Calculated properties

Si, pair made of zinc on a lattice site and zinc on a lattice site, charge +1, spin 1/2, about C2h symmetry, nucleus: Si with 4 Si at 2.33 to 2.36 Å, 3.81 Å from the atom with the most spin, mean of 4 alike by HSE06 (remark: probably depends on the cell's size; sensitive to the k-mesh) → site spin magnetisation (Voronoi-cell integration) 0.011 electrons, p contribution to the site's PAW-sphere spin magnetisation 0.005 electrons, Nd↑ − Nd↓ in the atom's PAW sphere 0.001 electrons
β-N4Si3, pair made of a substitutional carbon impurity at the silicon site and a silicon monovacancy, charge 0, spin 1, about C1 symmetry, nucleus: Si with 4 N at 1.70 to 1.84 Å, 3.02 Å from the atom with the most spin by HSE06 (remark: the ground state is unsure) → site spin magnetisation (Voronoi-cell integration) -0.001 electrons, spin-up minus spin-down s occupation in the atom's PAW sphere -0.001 electrons, p contribution to the site's PAW-sphere spin magnetisation -0.003 electrons, Nd↑ − Nd↓ in the atom's PAW sphere 0.003 electrons
4H-CSi [P63mc], substitutional copper impurity at the silicon site, 4H polytype, charge 0, spin 3/2, on the hexagonal site of Si, about C3v symmetry, nucleus: Si with 4 C at 1.86 to 1.89 Å, 3.09 Å from the atom with the most spin, mean of 6 alike by r2SCAN on HSE06 geometries → site spin magnetisation (Voronoi-cell integration) 0.011 electrons
HfO4Zr [Pc], pair made of a substitutional fluorine impurity at the oxygen site and an oxygen monovacancy, polar orthorhombic phase, Hf and Zr in alternate (001) planes, charge 0, spin 1/2, on the O site with 2 Hf and 1 Zr at a mean 2.11 Å and the O site with 2 Hf and 2 Zr at a mean 2.19 Å, about C1 symmetry, nucleus: F with 2 Hf at 2.19 to 2.28 Å, 1 Zr at 2.31 Å and 1 O at 2.50 Å, part of the defect, 5.12 Å from the atom with the most spin by HSE06 → site spin magnetisation (Voronoi-cell integration) 0.006 electrons
m-HfO2, oxygen monovacancy, charge -2, spin 1, on the O site with 4 Hf at a mean 2.20 Å, about C1 symmetry, nucleus: Hf with 6 O at 2.09 to 2.25 Å, 3.25 Å from the atom with the most spin by HSE06 (remark: the ground state is unsure) → site spin magnetisation (Voronoi-cell integration) 0.306 electrons, spin-up minus spin-down s occupation in the atom's PAW sphere 0.002 electrons, p contribution to the site's PAW-sphere spin magnetisation 0.004 electrons, Nd↑ − Nd↓ in the atom's PAW sphere 0.228 electrons
alpha-quartz SiO2 [P3221], interstitial N, charge -2, spin 1/2, about C1 symmetry, nucleus: Si with 4 O at 1.68 to 1.74 Å and 1 N at 1.76 Å, 1.76 Å from the atom with the most spin by DD-PBE0 on HSE06 geometries (remark: this charge is never the stable one) → site spin magnetisation (Voronoi-cell integration) -0.005 electrons